Simulation summary

Within r2SCAN shifted to the HSE06 gap, β-U₂Na₂O₇ is found to have a lowest photon energy with direct absorption coefficient α_dir ≥ 1 μm⁻¹ of 3.86 eV, a computed absorption onset relative to the band gap of 0.23 eV, a lowest photon energy with direct absorption coefficient α_dir ≥ 10 μm⁻¹ of 4.28 eV, a direct-transition absorption coefficient α(589 nm) of 0.00 per μm and an ideal solar cell efficiency for a 0.5 μm thick absorber with direct absorption only of 0.2 %.

Within r2SCAN+rVV10 shifted to the HSE06 gap, CeCs₂Cl₈ (C2/m, monoclinic) is found to have a lowest photon energy with direct absorption coefficient α_dir ≥ 1 μm⁻¹ of 3.32 eV, a computed absorption onset relative to the band gap of 0.14 eV, a lowest photon energy with direct absorption coefficient α_dir ≥ 10 μm⁻¹ of 3.71 eV, a direct-transition absorption coefficient α(589 nm) of 0.00 per μm and an ideal solar cell efficiency for a 0.5 μm thick absorber with direct absorption only of 2.1 %.